Simulation summary

formula  space group  case  method  remark  isotropic ²⁹Si hyperfine coupling a [MHz]  axial ²⁹Si hyperfine coupling b (A∥ = a + 2b) [MHz]
4H-carborundum  -  carbon–phosphorus defect pair (C_Si–P_Si), 4H polytype, charge 0, spin 1/2, on the quasi-cubic site of Si and the quasi-cubic site of Si, about C1 symmetry, nucleus: Si with 4 C at 1.88 to 1.90 Å, 2.67 Å from the atom with the most spin  HSE06  this charge is never the stable one; the isotropic part lacks core polarization  -51.5  -3.14
alpha-quartz silicon(IV) oxide  -  sulfur–vacancy defect pair (S_O–Va_O), charge -1, spin 1/2, about C1 symmetry, nucleus: Si with 3 O at 1.66 to 1.68 Å and 1 Si at 2.37 Å, 2.37 Å from the atom with the most spin  DD-PBE0 on HSE06 geometries  a lower, rearranged state exists; the isotropic part lacks core polarization  -512  -27.7
diamond cubic elemental silicon  -  carbon–tellurium defect pair (C_Si–Te_Si), charge +1, spin 1/2, about C3v symmetry, nucleus: Si with 4 Si at 2.35 to 2.36 Å, 8.29 Å from the atom with the most spin, mean of 3 alike  r2SCAN on HSE06 geometries  sensitive to the k-mesh; the isotropic part lacks core polarization  -5.43  -0.38
zinc-blende SiGe  F-43m  P on Ge's site next to interstitial O, an ordered alloy, charge 0, spin 1/2, about Cs symmetry, nucleus: Si with 1 P at 2.32 Å and 3 Ge at 2.37 to 2.41 Å, 2.32 Å from the atom with the most spin, mean of 2 alike  PBEsol on HSE06 geometries  this charge is never the stable one; probably depends on the cell's size; sensitive to the k-mesh; the isotropic part lacks core polarization  -37.7  -4.05